Computed values

When Li_Al-Ti_Al in wurtzite AlN (charge +1, spin 1, about C1 symmetry, nucleus: Al with 4 N at 1.87 to 1.89 Å, 4.61 Å from the atom with the most spin) is calculated with PBEsol on HSE06 geometries (remark: the ground state is unsure), the quadrupole coupling eQVzz/h of ²⁷Al is -3.56 MHz and the net spin on the atom (in its Voronoi cell) is 0.001 electrons.